DFT results

formula; case; functional; remark; principal ⁵⁵Mn hyperfine value (smallest in size) [MHz]; principal ⁵⁵Mn hyperfine value (middle in size) [MHz]; principal ⁵⁵Mn hyperfine value (largest in size) [MHz]; core-polarization part of the isotropic ⁵⁵Mn hyperfine coupling [MHz]
m-hafnium oxide; point defect Mn_Hf, charge -2, spin 5/2, about C1 symmetry, nucleus: Mn with 7 O at 2.09 to 2.44 Å, part of the defect and with the most spin; HSE06; "transition-metal guests' couplings missed their lab check; the orbital term is left out, and may be large"; -167; -167; -169; -239